DFT results

Compound; Space group; System; Theory; Remark; Result
wurtzite AlN; P63mc; C on N's site next to Ge on Al's site, charge +1, spin 1/2, about Cs symmetry, nucleus: Ge with 3 N at 1.88 to 1.89 Å and 1 C at 1.89 Å, part of the defect, 1.89 Å from the atom with the most spin; HSE; -; "germanium-73 quadrupole coupling constant (QCC) 38.4 MHz; η 0.17; spin density integrated over the atom's Voronoi cell -0.001 electrons; spin-up minus spin-down s occupation in the atom's PAW sphere -0.005 electrons; p contribution to the site's PAW-sphere spin magnetisation -0.011 electrons; integrated d spin density inside the atomic PAW sphere 0.008 electrons"
aqueous reaction H2O + H12OSi6 (SMILES O[SiH]1[SiH2][SiH2][SiH2][SiH2][SiH2]1) → SiH(OH)2(SiH2SiH2SiH2SiH2SiH3); -; 1 M in pure H2O, no dissociation, no explicit solvent waters; r2SCAN-D4/SMD//B3LYP-D4; checked against only a few measurements; G(products) − G(reactants) at 25 °C -73.3 kJ mol⁻¹
OH- and H-capped Si0.5Ge0.5(100) (OH on the Si, H on the Ge of each dimer, on alternate sides of the row); -; reaction O-H* + WF6 → O-WF5* + HF (first ligand exchange), surface supercell of 1.22 nm²; r2SCAN+rVV10; one random arrangement of the alloy; interatomic distance of the newly created W-O bond in the reaction product 1.82 Å
In-Ga-Zn oxide (amorphous, 3:1:1 metal atomic ratio); -; In atom (bonded to 6 O at 2.07 to 2.33 Å), defect-free quenched configuration #5; HSE06 on r2SCAN geometries; "such values missed their lab check, which had only other elements; a learned potential made the glass"; ¹¹⁵In NMR quadrupolar coupling parameter C_Q -279 MHz
amorphous In-Ga-Zn oxide (In:Ga:Zn = 1:1:4); -; "Ga atom (bonded to 4 O and 1 H; to 5 O without the defect; 1.85 Å from the defect) at an O vacancy with one H 3.8 Å away (charge -1; as H on metal; the missing O was bonded to 1 In, 1 Ga and 2 Zn; the metals nearest to the vacant site are Zn at 1.6 Å, In at 1.6 Å, Zn at 2.1 Å, Zn at 2.4 Å and Ga at 2.9 Å)"; LAK on r2SCAN geometries; "such values missed their lab check; a learned potential made the glass; it may ionize in a larger cell; metals trap two of the electrons, and in HSE06 such forms are almost never as stable as charge +1"; ⁷¹Ga NMR quadrupolar coupling parameter C_Q -18.4 MHz
InP (space group F-43m) doped with 6.1×10²⁰ cm⁻³ Zr occupying 3.12% of the In sublattice; -; periodic array of neutral dopants, undoped r2SCAN+rVV10 lattice, site symmetry -42m, no SOC; TASK on r2SCAN geometries; "not checked against measurements; another form is close in energy, and other methods may prefer it"; "doping-induced valence band edge shift (aligned at the host cores) -0.093 eV; spectral weight retained by the valence band edge 93 %; VBM weight on Zr 1.7 %; VBM exchange splitting ΔEex (minority − majority) 0.012 eV; conduction-band shift ΔEc relative to the undoped crystal, aligned at the host cores 0.050 eV; conduction-band-edge spectral weight after doping 94 %"
In-Ga-Zn oxide (amorphous, 10:1:1 metal atomic ratio); -; 60 In atoms, defect-free quenched configuration #7; r²SCAN; "such values missed their lab check, which had only other elements; a learned potential made the glass"; "mean abs(C_Q) of In-115 over all sites 213 MHz; mean absolute ¹¹⁵In quadrupolar coupling constant C_Q over the 31 sites coordinated by 5 O atoms 217 MHz; mean absolute ¹¹⁵In quadrupolar coupling constant C_Q over the 29 sites coordinated by 6 O atoms 209 MHz"
hydroxylated alpha-phase Al2O3 (0001) with 15.3 × 10¹⁴ bridging OH groups per cm²; -; "Cl atom (bonded to Al; accepting an H bond from O; Cl-Al 2.15 Å; one of 2 alike) of intact adsorbed Al2Cl6, 0.73 nm⁻² coverage"; PBEsol ΔSCF on r2SCAN+rVV10 geometries; "its lab check passed, but had no case like this; partly dissociated, with a bond stretched by over 18%"; binding energy Eb of the chlorine 2p3/2 level with respect to the vacuum level of the surface without adsorbates (calibrated to one measured line) 202.79 eV
GaSb(110) at zero adsorbate coverage; -; "etch step (*F)2GaF2 → the surface without it + GaF3(g) (GaF3 leaving; once the site has reacted with 3 F2), cell area 1.58 nm²"; r2SCAN+rVV10; "not checked against measurements; other bonds change too; the products lie above the transition state; the saddle covers only part of the step"; "energy barrier 0.49 eV; Ea,overall (largest rise from any state to a later one, incl. desorption) 1.96 eV"
Ni(PF3)3 on Al-terminated Ni2Al3(10-11); -; -; rev-vdW-DF2; some starts fell apart, so it may be short-lived; "minimum bond length from adsorbed-species nickel to surface aluminum 2.58 Å; minimum bond length from adsorbed-species fluorine to surface aluminum 2.10 Å; r_max(Ni–P), adsorbate-internal bonds 2.08 Å; r_max(F–P), adsorbate-internal bonds 1.71 Å"
Ti-site Be in amorphous Ti42Si8N50; -; averaged over the different sites; PBEsol on r2SCAN geometries; "not checked against measurements; a learned potential made the glass; only 2 sites gave a value; sites were chosen for an easy hop of the host's atom"; "binding energy with an adjacent titanium vacancy, positive when binding is favorable 0.11 eV; vacancy-mediated migration barrier into an adjacent Ti vacancy 0.43 eV"
TaC; Fm-3m; dissolved Sb, rich limits set by the pure elements or spontaneous vacancies, ignoring other compounds; RPBE on r2SCAN geometries; "the same calculation in r2SCAN missed its lab check; may not be converged with the cell's size; this route is in doubt"; "Ta-rich equilibrium activation enthalpy of diffusion via V_C, with its most stable site as the zero of energy 5.76 eV; activation energy for C-vacancy-mediated diffusion at equilibrium under C-rich conditions, referenced to the most stable site 7.00 eV"
otherwise bare InN(10-10); -; reaction CH3* + H* → CH4(g) (recombinative desorption) at two top atoms that face each other across a trough (In-CH3 and N-H), surface supercell of 1.61 nm²; RPBE//r2SCAN+rVV10; not checked against measurements; "reaction energy to the separated products 0.74 eV; ΔE(ads. products), pre-desorption reaction energy 0.83 eV; E_des (product) -0.09 eV"
C on Si's site near the interface of HfO2 on Si(001); -; 3.2 Å into the Si from interface 1, the upper (001) face of Si against HfO2; r²SCAN; "one site in one model; shallow levels aren't counted"; stable charge state throughout the Si band gap 0.00 e
platinum (Pt); Fm-3m, No. 225; I bound to a monovacancy, I coordination: 12 Pt, incl. E_f(vacancy), I source: I2 gas; r2SCAN+rVV10 on rescaled r2SCAN geometries; "not checked against measurements; run without spin, though r2SCAN would give the crystal moments"; "solution energy without ZPE correction 2.35 eV; solution energy with zero-point vibrational energy (ZPVE) evaluated at the r2SCAN level 2.36 eV"
elementary step N2H4* → NH2NH* + H* on (CH3)3CN-covered Mo(321) with 3.0 preadsorbed (CH3)3CN per nm²; -; 1.67 nm² cell; RPBE//rev-vdW-DF2; "the layer has a lower arrangement that the search missed; the search may have missed a lower arrangement of the layer; the clean surface's cell may differ in width"; ΔΔE_TS (covered − clean, each vs. gas phase) 0.49 eV
second activated complex formed as F⁻ breaks the Ge–Si bond of GeH2(SiH3)-SiH3 (a cluster mimicking SiGe) in aqueous solution; -; "4 further explicit waters, etchant at 1 mol/L, direct path with no adduct; at this point: Ge-F breaks and H transfer"; B3LYP-D4/C-PCM; -; "germanium–silicon separation along the bond to the leaving group 4.272 Å; magnitude of the unstable-mode frequency 1124 1/cm"
α-cristobalite SiO2(101) with 4.9 single silanols per nm²; -; "band of the Si-O stretch of OH bonded to Si (mixed with the bend of OH bonded to Si; motion of the slab's own bonds; the lower in wavenumber of 2 such; 2 modes per cell) at the reacting site after the step La-O-H* + HfCl4 → La-O-HfCl3* + HCl (earlier: LaCp3 binds at O-H and loses Cp as CpH, then H2O replaces the grafted group's Cp with OH, releasing CpH (twice)), 1.6 nm² cell"; r2SCAN+rVV10; "such values missed their lab check in r2SCAN+rVV10; the product may have lower forms"; "harmonic wavenumber of the lowest mode in the band 906 1/cm; harmonic frequency ω of the band's highest-frequency mode 914 1/cm"
N vacancy close to the GaN(0001)/HfO2 interface; -; 6.2-Å depth in GaN relative to interface 2, (000-1) (N-polar) GaN face adjoining HfO2, bonded to 4 Ga atoms; r²SCAN; "one site in one model; shallow levels aren't counted"; "stable charge state q at EF = EV (GaN) 3 e; stable charge state at the CBM of GaN 1 e"
In-Ga-O in the amorphous phase (In:Ga at. ratio 2:1); -; "O vacancy holding one H (charge 0; as H on metal; the missing O was bonded to 2 In and 2 Ga; nearest metals In at 1.8 Å, Ga at 2.1 Å, In at 2.5 Å, Ga at 2.9 Å and In at 3.0 Å)"; r²SCAN; "not checked against measurements; a learned potential made the glass; it may ionize in a larger cell; this form is never the stable one in HSE06"; "square root of the second central moment of the full EPR spectrum due to In, Ga and H hyperfine interactions 345.1 mT; RMS field spread σB of the whole In, Ga and H EPR hyperfine pattern about its center of gravity (largest single-nucleus contribution excluded) 115.0 mT; effective fraction of the ~180-atom cell over which the spin is delocalised (participation ratio) 0.051"
a-ZrSiO4; -; reaction Si-O + NH3 → Si-NH2 + H-O of one molecule with one Si-O bond, one reaction site chosen for a low transition state: 1.64 Å bond, attacked Si 4-fold coordinated by O, leaving O linked to 1 Si and 2 Zr, making angles of 100° and 137° with the bond; r2SCAN+rVV10; "barely checked against measurements; a learned potential made the glass; other bonds change too; probably about 0.2 eV too low, to judge by coupled cluster on molecules; the search is unsure in glasses with a metal; includes the molecule's move from another atom, where it may react more easily"; activation energy relative to the molecule's lowest-energy state next to the bond 1.19 eV
CdSe; P63mc; As on Se's site at the I2 stacking fault on (0001), charge -1; r2SCAN (VASP); "not checked against measurements; uncertain by about 0.01 eV from the potential step across the fault"; "dopant segregation energy at the site closest to the fault plane, taken from the side of the polar fault with the lower dopant energy, negative values meaning segregation is favored 0.012 eV; minimum segregation energy over sites near the planar fault, for the side of the polar fault on which the defect has the lower energy, negative if bound to the fault -0.004 eV"
bare Ta(110); -; ordered monolayer of the thiol C11H22S (R-SH → RS* + ½ H2, R = undec-10-enyl), 5.21 molecules per nm², 2 per cell; BEEF-vdW on rev-vdW-DF2 geometries; "this kind of calculation missed its lab check; such changes were mostly too negative"; coating-induced work function change -2.14 eV
the reaction Al(CH3)2Cl* → Al(CH3)2* + Cl* on Al/Ir-terminated IrAl(110) precovered with 7.8 Cl per nm²; -; 1.02 nm² cell; harmonic transition-state theory on r2SCAN+rVV10//rev-vdW-DF2; "the same calculation in rev-vdW-DF2 missed its lab check on clean surfaces' barriers; the surface itself rearranges; the layer rearranges into a higher form than its reference, and a lower one may exist; an adsorbed state may be short-lived; it may split as it lands; no saddle was found on the path; may be too fast, as any rise to the separated fragments isn't counted; the reactant is unbound in this method, so this means little"; "log10(k1/s⁻¹), forward step, T = 200 °C 5.7; log10(k1/s⁻¹), forward step, T = 300 °C 7.3; log10(k1/s⁻¹), forward step, T = 400 °C 8.4"